Simulation summary

[r²SCAN with HSE06 band edges] orthorhombic silver(I) sulfate (Fddd), cadmium atom occupying a silver lattice site (remark: further charges may be stable): N_unpaired (q = +1) = 0.00, N_unpaired (q = 0) = 1